(101) face of α-cristobalite (SiO$_{2}$) bearing 4.9 single silanols (≡Si–OH) per square nanometre, reaction O-Zr(NEtMe)3* + H2S → O-Zr(NEtMe)2(SH)* + HNEtMe (co-reactant's ligand exchange; following O-H* + Zr(NEtMe)4 → O-Zr(NEtMe)3* + HNEtMe; the grafted Zr is bonded to one O and one OH of the surface), 1.63 nm² supercell / HSE06-D3(BJ)//r²SCAN+rVV10 with a ωB97M-V cluster correction (remark: not checked against measurements) / ΔE$_{ads}$ of the pre-reaction complex (negative when bound) -0.47 eV / reaction energy from separated reactants to separated products -0.25 eV / reaction energy ΔE from non-interacting reactants to adsorbed products, desorption not included -1.16 eV / energy of desorption of the volatile reaction product 0.91 eV
aluminum nitride AlN in No. 186, ordered substitutional alloy with Bi occupying 1/8 of the N sites, wurtzite, charge-neutral Al$_{8}$N$_{7}$Bi supercell, space group P3m1, (10-10)[-12-10] shear, other stress components relaxed / RPBE / shear stress (true) at 1.4% applied shear strain 1.05 GPa / shear stress (true) at 3.5% applied shear strain 2.61 GPa / shear stress (true) at 7% applied shear strain 4.96 GPa / shear stress (true) at 10.5% applied shear strain 6.74 GPa / shear stress (true) at 12.2% applied shear strain 7.28 GPa / shear stress (true) at 14% applied shear strain 7.55 GPa
Si dangling bond back-bonded to two N and one O near the Si$_{4}$O$_{5}$N$_{2}$/Si(001) interface, 1.9 Å into the amorphous Si4O5N2 from interface 1, total charge 0, reaction: Si• + H2S → Si-SH + H / DFT-r2SCAN (remark: one path at one site in one model; only H's modes are counted; not checked against measurements) / change in forward barrier height due to zero-point energy, for hydrogen -0.183 eV / ZPE correction to the forward barrier (D) -0.129 eV / ΔE$_{ZPE}$,rev (H) -0.004 eV / zero-point vibrational energy correction to the reverse activation barrier, deuterium isotope -0.003 eV / ΔZPE of reaction for H -0.179 eV / ZPE correction to ΔE$_{rxn}$ with D in place of H -0.126 eV
amorphous indium gallium oxide with an atomic In:Ga ratio of 1:1, O atom (bonded to 2 In and 1 Ga; to 3 In and 1 Ga without the defect; 3.69 Å from the defect) at interstitial H (charge -1; as a hydroxyl; nearest metals Ga at 2.4 Å, Ga at 2.6 Å, Ga at 2.6 Å, In at 2.7 Å and In at 3.4 Å) / DFT-r2SCAN (remark: not checked against measurements; a learned potential made the glass; metals trap two of the electrons, and in HSE06 such forms are almost never as stable as charge +1; without the cell's charged background, about 0.2 eV higher per unit of positive charge; with the core hole its sign may differ) / initial-state chemical shift of the O 1s binding energy from its mean in the defect-free film -0.13 eV / O 1s binding energy shift in the initial-state approximation, relative to the same atom without the defect -0.39 eV
gas-phase ligand exchange (hfac)Ir(CO)$_{2}$ + HCl → IrCl(CO)$_{2}$ + hfacH, Hhfac: hexafluoroacetylacetone (enol), hfac: hexafluoroacetylacetonate / ωB97M-V//ωB97X-D3(BJ) (remark: this method missed its lab check on transition metals' reaction enthalpies) / ΔH$_{rxn}$ at 298 K 90.3 kJ mol⁻¹ / reaction Gibbs energy Δ$_{r}$G at 100 °C and 1 bar 68.2 kJ mol⁻¹ / reaction Gibbs energy Δ$_{r}$G at 200 °C and 1 bar 62.0 kJ mol⁻¹ / reaction Gibbs energy Δ$_{r}$G at 300 °C and 1 bar 56.0 kJ mol⁻¹ / reaction Gibbs energy Δ$_{r}$G at 400 °C and 1 bar 50.0 kJ mol⁻¹
second intermediate species in Si–N bond rupture through attack of HF$_{2}$⁻ on Si(OH)$_{3}$-NHSiH$_{3}$ (a molecular model of silicon nitride) in aqueous medium, 2 further explicit waters, etchant at 1 mol/L, associative path; at this point: adduct / ωB97M-V/SMD//B3LYP-D4 / Wiberg bond order between the central Si and the leaving N 0.41 / IAO partial charge of the central Si 1.89 e / charge of the departing N atom in the intrinsic atomic orbital basis -0.96 e / new-bond Si–F Wiberg index 0.51
GaN(10-10) from a bare start, with 2.0 N per nm² substituted, each by 3 F, 0.99 nm² surface cell / RPBE//r²SCAN+rVV10 / vacuum level shift relative to the unmodified surface, referenced to the electrostatic potential deep in the slab 2.39 eV
tetragonal rutile O$_{2}$Sn, Ga–Ga defect pair ($\mathrm{Ga_{Sn}}$–$\mathrm{Ga_{Sn}}$), charge -1, spin 1/2, about Cs symmetry, nucleus: Sn with 6 O at 2.06 to 2.08 Å, 4.68 Å from the atom with the most spin / DFT-HSE06 / integrated spin magnetization in the atom's Voronoi volume -0.001 electrons